According to r²SCAN+rVV10, Ruddlesden-Popper Sr5Ti4O13 ((001) film at +0.5% biaxial strain, space group Ccc2) (remark: not checked against measurements; its symmetry isn't settled) has a calculated Eg of 2.22 eV. According to r²SCAN on r²SCAN+rVV10 geometries, the reaction B-C + H2 → B-H + H-C of one molecule with one B-C bond in amorphous SiBCN with 8% H (modelled as Si28B24N54C8H10) (mean over 3 typical bonds) (remark: the same calculation in r2SCAN+rVV10 missed its lab check on reaction energies; the glass is a bond-switching model; this glass's gap and easiest reactions may be those of defects) has a reaction energy ΔE referenced to the isolated molecule and the bare glass, negative if favorable of 0.54 eV. According to harmonic transition-state theory on optB88-vdW//rev-vdW-DF2, the O-transfer step from adsorbed HCO to the Mo(321) surface, HCO* → CH* + O* (remark: the same calculation in rev-vdW-DF2 missed its lab check on barriers) has a log10 k_fwd (s⁻¹) at 200 °C of 11.0, a log10 k_fwd (s⁻¹) at 300 °C of 11.4, a log10 k_fwd (s⁻¹) at 400 °C of 11.7 and a log10 of the reverse rate constant in s⁻¹ at 300 °C, per site at unit coverages of -3.0. At the scalar-relativistic MP2 level, an isolated pair of neutral Lu and Os atoms (lowest electronic state found, head-on collision, by centre-of-mass energy) (remark: not checked against measurements; lacks spin-orbit coupling, which matters here) shows a classical turning point at 30 eV of 1.393 Å and a classical turning point at 100 eV of 1.180 Å.